Simulation summary

Calculations on rhombohedral KIn(SH)$_3$ in R-3, rhombohedral with r²SCAN+rVV10 yield a formation energy of -0.55 eV per atom.

With HSE06, we obtain for orthorhombic ZnGe$_2$O$_5$ in Cmcm, orthorhombic a formation energy of -1.58 eV per atom.

Calculations on Rh2PtGeBi2 in P63/mmc with r²SCAN+rVV10 yield a formation energy of -0.21 eV per atom.

Calculations on Ba12Sr4Ca7GeMo8O48 in Cm with HSE06 yield a formation energy of -2.65 eV per atom.